Calculated properties

Within ωB97M-V//r2SCAN+rVV10, SiH3(NMe2) adsorbed on amorphous SiO2 with 4.1 Si-CH3 per nm² (coverage 0.69 per nm², intact) (remark: not checked against measurements; one small patch, and a learned potential made the glass) is found to have an adsorption energy, negative when adsorption is favourable of -0.58 eV.